First-principles data

## amorphous InGaZnO4 of low density (5.53 g/cm³), O atom (bonded to 1 In, 1 Ga and 2 Zn; to 1 In, 1 Ga and 1 Zn without the defect; 2.87 Å from the defect) at an O vacancy holding one H (charge -1; as H on metal; the missing O was bonded to 2 In, 1 Ga and 1 Zn; nearest metals Zn at 1.6 Å, In at 2.0 Å, In at 2.7 Å, Ga at 3.3 Å and Zn at 3.4 Å)
HSE06 on r²SCAN geometries results
remark: such values missed their lab check; a learned potential made the glass; metals trap two of the electrons, and in HSE06 such forms are almost never as stable as charge +1; includes a lasting rearrangement of the glass
C_Q(¹⁷O): -3.47 MHz